Simulation summary

| crystal | space group | system | theory | result | lab value |
|---|---|---|---|---|---|
| YbPd2Si2 | I4/mmm | - | DFT-r2SCAN | density 8.660 g/cm³; mean distance to the nearest neighbour 2.541 Å; lattice constant a 4.134 Å; lattice constant c 9.918 Å; mean distance from the Pd site to its 4 nearest neighbours 2.450 Å | a = 4.099 Å (ThCr2Si2 type) |
| LaAlGa2 | P-3m1 | - | DFT-PBEsol | density 5.608 g/cm³; mean distance to the nearest neighbour 2.669 Å; lattice constant a 4.286 Å; lattice constant c 11.37 Å; mean distance from the Ga site to its first shell of neighbours 2.541 Å | - |
| AlAgZn | P-6m2 | - | DFT-r2SCAN | density 6.840 g/cm³; mean distance to the nearest neighbour 2.657 Å; lattice constant a 4.477 Å; lattice constant c 2.801 Å; mean distance from the Al site to its 14 nearest neighbours 2.920 Å | - |
| Ca2MgIn3Zn6 | I4mm | - | DFT-r2SCAN | density 5.587 g/cm³; mean distance to the nearest neighbour 2.928 Å; lattice constant a 5.047 Å; lattice constant c 19.63 Å; mean distance from Mg to its 14 nearest neighbours 3.139 Å; mean distance from In to its 14 nearest neighbours 3.148 Å | - |
| W2Re2S7Se | P3m1 | - | r2SCAN+D3(BJ) | density 7.982 g/cm³; mean distance to the nearest neighbour 2.405 Å; lattice constant a 3.181 Å; lattice constant c 24.77 Å; mean distance from the Re site to its 6 nearest neighbours 2.419 Å | - |
| GeO2 | Pnma | - | DFT-r2SCAN | density 5.749 g/cm³; mean distance to the nearest neighbour 1.875 Å; lattice constant a 9.185 Å; lattice constant b 2.866 Å; lattice constant c 4.592 Å; mean distance from the Ge site to its 7 nearest neighbours 2.036 Å | GeO2 (phase not stated): density 4.228 g/cm³ (given as specific gravity) |
| Na2SrSnTe4 | I-42m | - | DFT-HSE06 | density 4.871 g/cm³; mean distance to the nearest neighbour 2.964 Å; lattice constant a 7.960 Å; lattice constant c 8.208 Å; mean distance from the Na site to its 14 nearest neighbours 3.751 Å | - |
| K2YO6I | Fm-3m | (001) plane strained biaxially by +3% | DFT-HSE06 | density 4.456 g/cm³; mean distance to the nearest neighbour 2.125 Å; shortest distance from Y to its first shell of neighbours 2.190 Å; longest distance from Y to its first shell of neighbours 2.338 Å; strain normal to the (001) plane -1.151 % | - |